- FeNiB (Ima2): optB86b-vdW magnetic moment 0.68 Bohr magnetons per atom
- VTiO4, thin film exposing the (010) face, ~8 Å thick ({100} of the parent tetragonal lattice): DFT (r2SCAN) magnetic moment 0.17 Bohr magnetons per atom